Task: estimate the r2SCAN+rVV10 on rev-vdW-DF2 geometries result for an ordered monolayer of the carboxylic acid C7H5F9O2 (R-COOH → RCOO* + ½ H2, R = 1H,1H,2H,2H-perfluorohexyl) on bare Al(111) substrate (2.9 molecules/nm², 1 per cell) (remark: this kind of calculation missed its lab check; such changes were mostly too negative; a thicker slab binds a little more weakly).
Answer: work function change upon coating -0.65 eV

Task: estimate the HSE06-D3(BJ)//r2SCAN+rVV10 result for the reaction ZrCl4 → ZrCl3* + Cl* (dissociative adsorption) on bare anatase TiO2(101) (cell area 1.16 nm²) (remark: not checked against measurements).
Answer: binding energy of the reactant to the surface (negative if bound) -2.93 eV, product energy relative to the isolated reactants -2.13 eV and E_product − E_separated reactants at the lowest-energy site found -2.39 eV

Task: estimate the DD-r2SCAN result for Sr on Hf's site next to interstitial Li in monoclinic HfO2 (P21/c) (net spin 1 μB at charge 0 and 0 μB at charge -1, in a metastable form at charge -1) (remark: one charge is never the lowest (negative U); from an extrapolated curve; such barriers missed their lab check, and real ones can be far lower).
Answer: Marcus barrier for electron capture in charge state 0 2.07 eV

Task: estimate the DFT (PBEsol) result for rutile TiO2 with 1 Ti replaced by Gd and 1 interstitial hydrogen in a supercell of 16 formula units (lowest-energy configuration found, relaxed to zero stress, space group P1, parent rutile axes with a ≤ b) (remark: the same calculation in PBEsol on the r2SCAN+rVV10 structure missed its lab check; the rutile cell can't hold a distortion that may lower it).
Answer: electronic dielectric constant along a 6.79, b-axis optical permittivity 6.77 and cc component of the high-frequency dielectric tensor ε∞ 7.93

Q: What does r2SCAN+rVV10 give for the etch step *InBr + HBr(g) → *InBr-Br + H (on 1 O), where Br is shared with In (HBr splitting its H-Br bond; once the site has reacted with 1 HBr) on bare (111) surface of cubic bixbyite In2O3 (cell area 1.78 nm²) (remark: other bonds change too; the product isn't quite the equation's)?
A: The zero-point term in the energy of reaction, referenced to the separated reactants is 0.15 eV.

Q: What does LC-ωPBE-D3(BJ)/SMD//B3LYP-D4 give for Si–N bond cleavage in SiF3-NHSi(CH3)3 (a cluster model of SiCN) by F⁻ in aqueous solution (3 added explicit waters, c(etchant) = 1 mol/L, along the associative path) (remark: this method missed its lab check)?
A: The G_rel of the reactant complex (RC) at 25 °C, with the infinitely separated reactants set to zero is 27.7 kJ mol⁻¹, the first transition-state free energy referenced to the reactants at infinite separation (silicon–fluorine bond formation, 25 °C) is 27.8 kJ mol⁻¹, the free-energy difference at 25 °C (first intermediate, an adduct, minus separated reactants) is -10.5 kJ mol⁻¹, the relative free energy of TS2 at 25 °C (Si-O bond formation, separated reactants taken as zero) is 31.0 kJ mol⁻¹, the G_rel of intermediate 2 (adduct, 25 °C, reference: reactants at infinite separation) is 28.2 kJ mol⁻¹ and the ΔG(separated reactants → TS3) at 25 °C with 2 H transfers in TS3 is 31.6 kJ mol⁻¹.

Q: What does ωB97M-V//r2SCAN+rVV10 give for the ligand transfer F* + TiCl4 → Cl* + TiFCl3, which hands Cl to a top Ga atom (originally bonded to 3 F and 2 O; already with 2 Cl in place of as many F) on surface-fluorinated β-Ga2O3(010), 11.6 F nm⁻² (1.37 nm² supercell) (remark: not checked against measurements; the ligand ends on another atom; the surface is metastable, as it has a lower form)?
A: The ΔE_rxn from the most strongly bound state found to the separated products is 1.32 eV.

Task: estimate the PBEsol on HSE06 geometries result for the (F_i–Sc_Si) defect complex in 4H-SiC (P63mc) (4H polytype, charge -1, spin 1/2, on the quasi-cubic site of Si, about C1 symmetry, nucleus: Si with 4 C at 1.87 to 1.91 Å, 1.89 Å from the atom with the most spin) (remark: this charge is never the stable one).
Answer: ∫(ρ↑ − ρ↓) dV over the atom's Voronoi cell 0.005 electrons

Task: estimate the r2SCAN meta-GGA result for an In atom (bonded to 5 O; 3.54 Å from the defect) at an O vacancy (charge 0; the missing O was bonded to 2 In, 1 Ga and 1 Zn; nearest metals Zn at 1.6 Å, Ga at 1.7 Å, In at 2.4 Å, In at 2.6 Å and In at 3.5 Å) in a-In–Ga–Zn–O with cation ratio In:Ga:Zn = 2:3:1 (remark: not checked against measurements; a learned potential made the glass; with the core hole its sign may differ).
Answer: In 1s BE shift (initial state only) vs. mean In BE of the defect-free film 0.05 eV and In 1s BE shift (initial state only, same atom, defective minus pristine) 0.09 eV

Q: What does binary-encounter-Bethe (BEB) theory on G0W0 levels//ωB97X-D3(BJ) give for gaseous IrF3(OH) (name: trifluoro(hydroxo)iridium) (remark: not checked against measurements)?
A: The maximum total ionisation cross section by electron impact is 10.6 Å² and the peak position of the electron-impact ionization cross section is 104 eV.

Q: What does HSE06 ΔSCF give for an O atom (bonded to 3 Al at 1.74 to 1.84 Å; 2.9 Å from the defect's centre; 1.6 Å into the amorphous Al2O3 from the interface) at an O vacancy with added 2 F (charge 0; 0.7 Å into the amorphous In3GaZn2O8 from the interface) in a stack of amorphous Al2O3 on an amorphous In3GaZn2O8 substrate (remark: atoms' shifts narrowly missed their lab check; one small model of the interface)?
A: The O 1s binding energy shift with respect to the same atom without the defect is -0.59 eV.

Q: What does HSE06 on r2SCAN geometries give for an O atom (of a hydroxyl; neighbours Ga at 1.93 Å (which has 5 O), In at 2.21 Å (6 O), Ga at 2.34 Å (5 O); H at 0.983 Å; 0.98 Å from the defect) at interstitial H (charge +1; as a hydroxyl; nearest metals Ga at 2.4 Å, In at 2.6 Å, Ga at 2.8 Å, Ga at 2.9 Å and In at 3.0 Å) in indium gallium oxide (amorphous, 2 In per 1 Ga) (remark: such values missed their lab check; a learned potential made the glass; the sign means little, as η is near 1)?
A: The ¹⁷O NMR quadrupolar coupling parameter C_Q is 5.34 MHz and the quadrupole asymmetry parameter η is 0.97.